Simulation summary

At the PBEsol on HSE06 geometries level, Al on Si's site next to interstitial Cr in diamond cubic Si (Fd-3m) (charge 0, spin 5/2, about C3v symmetry, nucleus: Cr with 9 Si at 2.50 to 2.77 Å and 1 Al at 2.51 Å, part of the defect and with the most spin) (remark: not checked against measurements) shows a ⁵³Cr quadrupolar coupling constant C$_{Q}$ of 1.99 MHz.